Simulation summary

HSE06 hybrid DFT predicts that I<sub>8</sub>MnNa<sub>5</sub> (space group Cmmm, No. 65) has a computed least direct gap of 0.58 eV.

HSE06 hybrid DFT predicts that RbMnNpO6 (space group P312) has a computed least direct gap of 2.93 eV and a computed band gap with spin-orbit coupling of 2.63 eV.

r2SCAN+U gives C<sub>2</sub>CeKO<sub>6</sub> (space group C2/c, No. 15) a computed least direct gap of 2.05 eV.

HSE06 hybrid DFT gives AsF<sub>4</sub>Na (space group P2<sub>1</sub>/c, No. 14) a computed least direct gap of 6.74 eV and a computed band gap with spin-orbit coupling of 6.66 eV.